DFT results

Within r2SCAN, tetragonal zinc tungsten nitride (Zn₃WN₄) in I4̄2m (remark: without LO-TO splitting) is found to have a maximum zone-center phonon frequency (no LO-TO splitting) of 888 cm⁻¹.
tetragonal Cu₂CdGeTe₄ in I4̄2m was studied in PBEsol (remark: without LO-TO splitting), where its maximum zone-center phonon frequency (no LO-TO splitting) equals 222 cm⁻¹.
cubic magnesium palladium copper germanide (MgPdCuGe) in F4̄3m was studied in PBEsol (remark: without LO-TO splitting), where its maximum zone-center phonon frequency (no LO-TO splitting) equals 274 cm⁻¹.
Within PET-OMat-S (machine-learned potential), monoclinic In₃AlNAs₃ in Cm (remark: without LO-TO splitting) is found to have a maximum zone-center phonon frequency (no LO-TO splitting) of 584 cm⁻¹.
monoclinic Ga₂AlP₂As in Cm (-0.8% uniaxial strain parallel to [100]) was studied in PBEsol (remark: without LO-TO splitting), where its maximum zone-center phonon frequency (no LO-TO splitting) equals 434 cm⁻¹.
monoclinic PdGeS₄ in C2/m was studied in rVV10 (remark: without LO-TO splitting), where its maximum zone-center phonon frequency (no LO-TO splitting) equals 331 cm⁻¹.
TaNi2Al in Fm-3m (+1% biaxial strain in the (001) plane) was studied in EAM (force field) (remark: without LO-TO splitting), where its maximum zone-center phonon frequency (no LO-TO splitting) equals 279 cm⁻¹.
Mg2AgInSe4 in I-42m (at 3 GPa) was studied in r2SCAN (remark: without LO-TO splitting), where its maximum zone-center phonon frequency (no LO-TO splitting) equals 306 cm⁻¹.
Ruddlesden-Popper Sr₃Fe₂O₆ ([001]–[110] shear strain: +1.5%) was studied in r2SCAN (remark: not the ground state; without LO-TO splitting), where its maximum zone-center phonon frequency (no LO-TO splitting) equals 618 cm⁻¹.
Pb5Si3 in Amm2 was studied in HSE06 (remark: without LO-TO splitting), where its maximum zone-center phonon frequency (no LO-TO splitting) equals 447 cm⁻¹.
Within PBEsol, AgSnF6 in P-1 (+1.5% biaxial strain in the (001) plane) (remark: without LO-TO splitting) is found to have a maximum zone-center phonon frequency (no LO-TO splitting) of 580 cm⁻¹.
Within SOGGA, monoclinic ordered Sc₀.₅In₀.₂₅Ga₀.₂₅N in Pm (remark: without LO-TO splitting) is found to have a maximum zone-center phonon frequency (no LO-TO splitting) of 645 cm⁻¹.
Within r2SCAN, monoclinic cesium silver fluoride (CsAgF₅) in C2/m (remark: without LO-TO splitting) is found to have a maximum zone-center phonon frequency (no LO-TO splitting) of 604 cm⁻¹.
Within PBEsol, monoclinic AgCuGa₂Te₃S in Cm (remark: without LO-TO splitting) is found to have a maximum zone-center phonon frequency (no LO-TO splitting) of 308 cm⁻¹.
Li2PbBr4 in C2/m was studied in PBEsol (remark: without LO-TO splitting), where its maximum zone-center phonon frequency (no LO-TO splitting) equals 342 cm⁻¹.
tetragonal TaRh₂Al intermetallic in P4/mmm (fixed WRh₂Al cell) was studied in HSE06 (remark: without LO-TO splitting), where its maximum zone-center phonon frequency (no LO-TO splitting) equals 367 cm⁻¹.